First-principles data

Task: estimate the r²SCAN result for the Ba₁₅CaSn₈O₃₂(201̄) surface in Cm.
Answer: surface energy σ 0.56 J/m^2

Task: estimate the r2SCAN+rVV10 result for the (010) surface of BiAlSe3 in Ama2.
Answer: surface energy σ 0.10 J/m^2

Task: estimate the r²SCAN result for the (21-30) surface of LaAuO2 in P63/mmc.
Answer: surface energy σ 0.74 J/m^2

Q: What does r²SCAN give for the Ca₇Zn₂₄PtO₃₂(001) surface in P1?
A: The surface energy σ is 0.86 J/m^2.

Task: estimate the GGA-PBEsol result for the wurtzite-derived MgGeN₂(210) surface.
Answer: surface energy σ 1.91 J/m^2

Q: What does r²SCAN give for the (001) surface of lenaite (AgFeS₂) (remark: may be polar)?
A: The surface energy σ is 0.73 J/m^2.

Q: What does r2SCAN+rVV10 give for the K₂TeS₃(010) surface in P2₁/c?
A: The surface energy σ is 0.26 J/m^2.

Task: estimate the r2SCAN+rVV10 result for the (001) surface of MoO3-II in P21/m.
Answer: surface energy σ 0.21 J/m^2